Simulation summary

Compound, Case, Method, Remark, C_Q(¹⁷O) [MHz], η_Q
underdense amorphous InGaZnO4 of density 5.24 g/cm³, "O atom (bonded to 1 In, 1 Ga and 1 Zn; to 2 In and 1 Ga without the defect; 2.34 Å from the defect) at an O vacancy (charge +2; the missing O was bonded to 2 Ga and 2 Zn; nearest metals Zn at 1.8 Å, Zn at 2.5 Å, Ga at 2.5 Å, Ga at 2.6 Å and Zn at 3.5 Å)", DFT-r2SCAN, such values missed their lab check; a learned potential made the glass; includes a lasting rearrangement of the glass, 5.83, 0.09